Computed values

Task: estimate the hybrid DFT (HSE06) result for tetragonal AgIn4AlSe8 [P-42m, tetragonal].
Answer: average electron effective mass 0.17 m0

Q: What does DFT-LDA give for orthorhombic SrPtH4 [Immm, orthorhombic] (+2.25% shear, axes [001] and [100])?
A: The average electron effective mass is 0.25 m0.

Q: What does r2SCAN+rVV10 give for W2Se3Te [R3m]?
A: The average electron effective mass is 0.45 m0.

Q: What does DFT (r2SCAN) give for Sr2MgH6 [P-3m1] (-1% uniaxial strain along [11-20]) (remark: doubtful)?
A: The average electron effective mass is 0.42 m0.

Task: estimate the WC result for trigonal Sr5PbS6 [P-31m, trigonal].
Answer: average electron effective mass 1.08 m0

Task: estimate the DFT (PBEsol) result for KRbCd2Ir2Cl12 [C2] (-1% uniaxial strain along [100]) (remark: doubtful).
Answer: average electron effective mass 3.91 m0

Task: estimate the mBJ result for tetragonal ordered Al0.8Ga0.2P [I-4, tetragonal] (remark: doubtful).
Answer: average electron effective mass 0.37 m0

Task: estimate the r2SCAN+D3(BJ) result for monoclinic C18H8N4O2 [C2/m, monoclinic] (at 6 GPa) (remark: doubtful).
Answer: average electron effective mass 1.42 m0

Q: What does HSEsol give for NaCdAsO4 [I-4]?
A: The average electron effective mass is 0.44 m0.

Task: estimate the DFT-LDA result for monoclinic C24H16 [P21, monoclinic] (at 4 GPa).
Answer: average electron effective mass 1.68 m0

Q: What does DFT (r2SCAN) give for monoclinic Cd4HfGeO8 [C2/m, monoclinic]?
A: The average electron effective mass is 0.24 m0.

Q: What does r2SCAN+D3(BJ) give for triclinic C2H18CdN2O12S2 [P-1, triclinic]?
A: The average electron effective mass is 0.83 m0.

Task: estimate the DFT (PBEsol) result for Be4ZnTe5 [I-4m2].
Answer: average electron effective mass 0.38 m0

Task: estimate the TASK result for monoclinic GeFBr [P21/m, monoclinic] (using the SnFBr cell parameters).
Answer: average electron effective mass 0.78 m0

Task: estimate the PBEsol+SOC result for hexagonal YBr3 [P63/m, hexagonal].
Answer: average electron effective mass 1.36 m0

Task: estimate the optB88-vdW result for orthorhombic HfO3 [Cmcm, orthorhombic].
Answer: average electron effective mass 1.02 m0